formula, space group, case, method, result
rhombohedral RhPt, R-3m, +1.6% (0001) biaxial strain, r2SCAN, electronic DOS in a window of about ±0.2 eV centered on the Fermi energy 1.628 states/eV per atom; ⟨vF⟩ 4.384 10⁵ m/s; average in-plane stress (tensile positive) 6.771 GPa
orthorhombic CoSb2, -, -3% (010) biaxial strain, PBEsol, electronic DOS in a window of about ±0.2 eV centered on the Fermi energy 0.275 states/eV per atom; elastic strain energy 30.82 meV atom⁻¹; average in-plane stress (tensile positive) -8.792 GPa